Within r²SCAN+rVV10 with the gap of HSE06, with independent particles, mercury zinc gold oxide (Hg₃ZnAu₈O₁₆) in P4̄m2, no. 115 is found to have a film's extinction coefficient k at 633 nm of 0.00 and a film's refractive index n at 633 nm of 2.51.